Simulation summary

Q: What does transition-state theory on ωB97M(2)//PBE0-D3(BJ) give for the gas-phase reaction HfCp2Me2 + NH3 → HfCp2Me(NH2) + CH4 (remark: not checked against measurements; the barrier from the reactants' complex may be much higher)?
A: The log10 of the pseudo-first-order rate coefficient (s⁻¹) at 200 °C under 100 Pa of the co-reactant is -7.1, the log10 of the pseudo-first-order rate coefficient (s⁻¹) at 300 °C under 100 Pa of the co-reactant is -5.5 and the log10 of the pseudo-first-order rate coefficient (s⁻¹) at 400 °C under 100 Pa of the co-reactant is -4.4.

Q: What does transition-state theory on ωB97M-V//PBE0-D3(BJ) give for the gas-phase reaction Te(NEtMe)2 + H2O → Te(NEtMe)(OH) + HNEtMe (remark: not checked against measurements; the barrier from the reactants' complex may be much higher)?
A: The log10 of the pseudo-first-order rate coefficient (s⁻¹) at 200 °C under 100 Pa of the co-reactant is -1.8, the log10 of the pseudo-first-order rate coefficient (s⁻¹) at 300 °C under 100 Pa of the co-reactant is -1.1 and the log10 of the pseudo-first-order rate coefficient (s⁻¹) at 400 °C under 100 Pa of the co-reactant is -0.5.

Task: estimate the transition-state theory on ωB97M(2)//PBE0-D3(BJ) result for the gas-phase reaction PMe3 + HF → PMe2F + CH4 (remark: not checked against measurements; the barrier from the reactants' complex may be much higher).
Answer: log10 of the pseudo-first-order rate coefficient (s⁻¹) at 200 °C under 100 Pa of the co-reactant -24.2, log10 of the pseudo-first-order rate coefficient (s⁻¹) at 300 °C under 100 Pa of the co-reactant -19.4 and log10 of the pseudo-first-order rate coefficient (s⁻¹) at 400 °C under 100 Pa of the co-reactant -16.0

Task: estimate the transition-state theory on ωB97M-V//PBE0-D3(BJ) result for the gas-phase reaction CoCp2 + HF → CoCpF + CpH (remark: not checked against measurements; unsure, as CCSD(T) disagrees; a ground state's spin is unsure; the products need a change of spin; the barrier from the reactants' complex may be much higher).
Answer: log10 of the pseudo-first-order rate coefficient (s⁻¹) at 200 °C under 100 Pa of the co-reactant -6.0, log10 of the pseudo-first-order rate coefficient (s⁻¹) at 300 °C under 100 Pa of the co-reactant -4.4 and log10 of the pseudo-first-order rate coefficient (s⁻¹) at 400 °C under 100 Pa of the co-reactant -3.2

Task: estimate the transition-state theory on PBE0-D3(BJ) result for the gas-phase reaction Ir(iPr-amd)(CO)2 + H2 → IrH(CO)2 + HiPr-amd (iPr-amd: N,N'-diisopropylacetamidinato) (remark: not checked against measurements; the saddle lies below the separated products; oxidative addition wasn't searched).
Answer: log10 of the pseudo-first-order rate coefficient (s⁻¹) at 200 °C under 100 Pa of the co-reactant -8.8, log10 of the pseudo-first-order rate coefficient (s⁻¹) at 300 °C under 100 Pa of the co-reactant -5.4 and log10 of the pseudo-first-order rate coefficient (s⁻¹) at 400 °C under 100 Pa of the co-reactant -3.8

Q: What does transition-state theory on ωB97M(2)//ωB97M-V give for the gas-phase reaction MoO2I2 + H2 → MoO2HI + HI (remark: not checked against measurements)?
A: The log10 of the pseudo-first-order rate coefficient (s⁻¹) at 200 °C under 100 Pa of the co-reactant is -12.8, the log10 of the pseudo-first-order rate coefficient (s⁻¹) at 300 °C under 100 Pa of the co-reactant is -9.8 and the log10 of the pseudo-first-order rate coefficient (s⁻¹) at 400 °C under 100 Pa of the co-reactant is -7.7.

Task: estimate the transition-state theory on ωB97M(2)//PBE0-D3(BJ) result for the gas-phase reaction TaH5 + H2O → TaH4(OH) + H2 (remark: not checked against measurements; the reactants first form a complex; the barrier from the reactants' complex may be much higher).
Answer: log10 of the pseudo-first-order rate coefficient (s⁻¹) at 300 °C under 100 Pa of the co-reactant 6.9 and log10 of the pseudo-first-order rate coefficient (s⁻¹) at 400 °C under 100 Pa of the co-reactant 6.3

Task: estimate the transition-state theory on CCSD(T)//PBE0-D3(BJ) result for the gas-phase reaction MoCp2H2 + NH3 → MoCpH2(NH2) + CpH (remark: not checked against measurements; the saddle lies below the separated products; a ground state's spin is unsure; the barrier from the reactants' complex may be much higher).
Answer: log10 of the pseudo-first-order rate coefficient (s⁻¹) at 200 °C under 100 Pa of the co-reactant -21.2, log10 of the pseudo-first-order rate coefficient (s⁻¹) at 300 °C under 100 Pa of the co-reactant -17.0 and log10 of the pseudo-first-order rate coefficient (s⁻¹) at 400 °C under 100 Pa of the co-reactant -14.1